Simulation summary

formula  symmetry  case  functional  result
yttrium oxide (YO2)  P42/mnm  -  SCAN  DOS near EF (about ±0.2 eV) 1.776 states/eV per atom
scandium lanthanum selenide (ScLaSe3)  P21/m  -  DFT (r2SCAN)  formation energy -2.1 eV atom⁻¹
Sn3C6Si5  R3m  -  DFT (PBEsol)  formation energy 0.8 eV atom⁻¹
barium strontium rhodium hydride (BaSrRhH5)  Imm2  -  DFT (r2SCAN)  electron effective mass m* 0.66 m_0
Ti2NbN3  Immm  -  optB88-vdW  calculated E_gap 0.0 eV
BaMgIn3  I-4m2  at 3 GPa  r2SCAN+D4  calculated E_gap 0.0 eV
lithium silver fluoride (Li2AgF3)  P-3m1  external pressure of 3 GPa  DFT (r2SCAN)  volume per atom 10 Å3/atom
hafnium zirconium oxide (Hf2ZrO)  Cc  -  HISS  calculated E_gap 0.0 eV